At the ωB97M-V//r²SCAN+rVV10 level, the reaction Sc(Me2amd)2* + F* + H(Me2amd)(g) → Sc(Me2amd)3* + HF(g) (Me2amd = N,N'-dimethylacetamidinate) at a top Sc atom (originally bonded to 6 F) on sixfold-coordinated site on ScF3(100) (1.62 nm² cell) (remark: not checked against measurements; a state may be metastable) shows a reaction energy of the ligand's uptake of 1.50 eV. At the harmonic transition-state theory on optB88-vdW//rev-vdW-DF2 level, CH3CH2I(ads) → C2H5(ads) + I(ads) on Ru(0001) with 0.6 nm⁻² of preadsorbed para-cymene (1.59 nm² cell, cymene: p-cymene) (remark: the same calculation in rev-vdW-DF2 missed its lab check on clean surfaces' barriers; any barrier to entering the layer is left out) shows a log10 of the reaction probability per collision from the gas (300 °C, if the layer doesn't block it) of 0.0. According to r²SCAN, an O atom (bonded to 3 Ga; to 1 In and 2 Ga without the defect; 1.60 Å from the defect) at interstitial H (charge -1; as a hydroxyl; nearest metals Ga at 2.4 Å, In at 2.7 Å, Ga at 2.8 Å, Ga at 3.0 Å and Ga at 3.0 Å) in amorphous In-Ga-Zn oxide (In:Ga:Zn = 3:2:1) (remark: not checked against measurements; a learned potential made the glass; metals trap two of the electrons, and in HSE06 such forms are almost never as stable as charge +1; without the cell's charged background, about 0.2 eV higher per unit of positive charge; with the core hole its sign may differ) has an initial-state O 1s binding-energy shift (relative to its element's mean in the defect-free film) of -0.07 eV and an initial-state O 1s binding-energy shift (relative to the same atom without the defect) of -0.03 eV. At the HISS level, an Al-on-Si substitution (AlSi) in zircon-type ZrSiO4 (net spin 2 μB at charge +1 and 1 μB at charge 0) (remark: the same atoms are lower as another defect; from an extrapolated curve; such barriers missed their lab check, and real ones can be far lower) shows a classical capture barrier from the configuration-coordinate curves (hole capture at charge 0) of 0.07 eV and a Marcus capture barrier (hole capture at charge 0) of 0.07 eV.